First-principles data

HSE06 gives a Na-on-Ca substitution in orthorhombic VCaO<sub>3</sub> (space group Pnma, No. 62) (on 1 of 8 sublattice sites) a density of states within about 0.4 eV of the Fermi level of 0.272 states/eV per atom.
PBEsol gives an As-on-Te substitution in tetragonal bismuth oxytelluride (space group I4/mmm, No. 139) (on 1 of 5 sublattice sites) a density of states within about 0.4 eV of the Fermi level of 0.180 states/eV per atom.
HSE06 gives Cu substituting for Rh (next to 2 Al and 10 Rh) in Rh7Al (space group Fm-3m) (1 in 28) a density of states within about 0.4 eV of the Fermi level of 0.626 states/eV per atom.
WC gives orthorhombic Al<sub>4</sub>NPAs<sub>2</sub> (space group Pmm2, No. 25) a density of states within about 0.4 eV of the Fermi level of 0.049 states/eV per atom.
HSE06 gives a La-on-Ti substitution in rhombohedral Ni<sub>4</sub>Ti<sub>3</sub> (space group R-3, No. 148) (on 1 of 12 sublattice sites) a density of states within about 0.4 eV of the Fermi level of 0.481 states/eV per atom.
MS0 gives an Ag-on-Cu substitution in tetragonal CuCoLa<sub>2</sub>C (space group P4/mmm, No. 123) (on 1 of 6 sublattice sites) a density of states within about 0.4 eV of the Fermi level of 0.548 states/eV per atom.
r²SCAN-L predicts that Mn substituting for V in SrVO2H (space group P4/mmm) (1 in 8) has a density of states within about 0.4 eV of the Fermi level of 0.302 states/eV per atom, a spin polarisation near the Fermi level of 87.79 %, a net spin moment of the cell of 17.99 μB and a largest spin moment on one atom of 3.694 μB.
r²SCAN predicts that a W-on-Nb substitution in trigonal Al<sub>3</sub>NbTi<sub>2</sub> (space group P-3m1, No. 164) (on 1 of 6 sublattice sites) has a density of states within about 0.4 eV of the Fermi level of 0.591 states/eV per atom.
HSE06 gives a Cl-on-S substitution in tetragonal V<sub>5</sub>S<sub>4</sub> (space group I4/m, No. 87) (on 1 of 12 sublattice sites) a density of states within about 0.4 eV of the Fermi level of 0.422 states/eV per atom.
HSE06 predicts that Hf substituting for Pd in delafossite PdCoO2 (space group R-3m) (1 in 7) has a density of states within about 0.4 eV of the Fermi level of 0.129 states/eV per atom.
PBEsol predicts that a Rb-on-Sr substitution (site 2 of 3) in trigonal FeMn<sub>2</sub>Sr<sub>3</sub>O<sub>9</sub> (space group P3m1, No. 156) (on 1 of 9 sublattice sites) has a density of states within about 0.4 eV of the Fermi level of 0.307 states/eV per atom, a spin polarisation near the Fermi level of 25.01 %, a net spin moment of the cell of 11 μB and a largest spin moment on one atom of 2.530 μB.
r²SCAN+D3(BJ)-ATM gives Ca substituting for Sr in SrRh2B2N (space group I4/mmm) (1 in 5) a density of states within about 0.4 eV of the Fermi level of 0.252 states/eV per atom.